DFT results

crystal & symmetry & method & formation energy from the elements [eV/atom] \\
\hline
YAgAs$_{2}$ & Pnma, orthorhombic & r²SCAN & -0.86 \\
Ag$_{3}$Al & Pmmn, orthorhombic & r²SCAN & -0.03 \\
BaLaPt$_{2}$Sb$_{2}$ & P$\bar{3}$m1, trigonal & r2SCAN+rVV10 & -1.22 \\
MnGaCr$_{4}$S$_{8}$ & F$\bar{4}$3m, cubic & r²SCAN & -1.03 \\
RbMgRuCl$_{6}$ & P312, trigonal & r2SCAN+rVV10 & -1.61 \\
V$_{3}$Mo$_{3}$Sn$_{2}$ & R32, rhombohedral & r²SCAN & -0.11 \\
C$_{6}$H$_{6}$N$_{2}$O$_{4}$ & Pc, monoclinic & r2SCAN+rVV10 & -0.55 \\
Cu$_{2}$GaSe$_{3}$ & Cc, monoclinic & r²SCAN & -0.46 \\
Ta$_{5}$Tc$_{4}$Os & P4/mmm, tetragonal & r²SCAN & -0.54 \\
HfZrTiNi$_{2}$Pd$_{2}$As$_{4}$ & Pm, monoclinic & r²SCAN & -0.83 \\
ScCoSn$_{4}$ & I4/mcm, tetragonal & r²SCAN & -0.12 \\
KTlAgCl$_{4}$ & Cmcm, orthorhombic & r2SCAN+rVV10 & -1.26 \\